Simulation summary

With DFT (r2SCAN), we obtain for Cu₁₀AlIn [#189] (-2% (0001) biaxial strain) a cell length a of 4.419 Å, a lattice parameter c of 8.610 Å, a theoretical density of 8.864 g/cm³, an avg. NN distance r_NN of 2.535 Å, a minimum first-shell distance around Cu of 2.522 Å and a maximum first-shell Cu–neighbour separation r_max of 2.683 Å.
Calculations on Ba₃InO [#221] with hybrid DFT (HSE06) yield a calculated band gap of 0.00 eV.
Calculations on CdInSbS [#160] with DFT-PBEsol yield a cell length a of 4.411 Å, a lattice parameter c of 21.24 Å, a theoretical density of 5.305 g/cm³ and an avg. NN distance r_NN of 2.613 Å.
With DFT-PBEsol, we obtain for SrCaFePbO₆ [#216] a DOS within ~0.2 eV of E_F of 0.411 states/eV per atom, a spin polarization P close to the Fermi level of -78.90 % and a largest atomic spin magnetic moment of 2.654 μB.
Calculations on Ti [Cccm] with DFT (r2SCAN) yield a theoretical density of 4.623 g/cm³, an avg. NN distance r_NN of 2.782 Å, a cell length a of 2.895 Å, a unit-cell edge length b of 4.985 Å, a lattice parameter c of 14.29 Å and an average distance from the Ti site to its 10 nearest neighbors of 2.846 Å. As measured, Ti (α, hexagonal, P63/mmc) has a density of 4.5 g/cm³.
Calculations on Sr₂PtCoSi₂ [#115] (+1.6% (001) biaxial strain) with OFR2 yield a DOS within ~0.2 eV of E_F of 0.613 states/eV per atom and an avg. in-plane stress (+ = tension) of 1.389 GPa.
Calculations on Zr₃Mn₂Cu [#65] with PET-OMat-S (machine-learned potential) yield a ΔE_f of -0.10 eV/atom.
With DFT (r2SCAN), we obtain for MgLa₂Cu₃Al₄ [#115] (-3.6% (100) biaxial strain) a DOS within ~0.2 eV of E_F of 0.580 states/eV per atom, an E_strain of 24.76 meV/atom and an avg. in-plane stress (+ = tension) of -6.053 GPa.